AM05 run on Y₅AuIn₄ intermetallic in P4/mmm, #123 (remark: doubtful: it includes the strain energy of another functional's geometry) finished: formation energy per atom = -0.6 eV per atom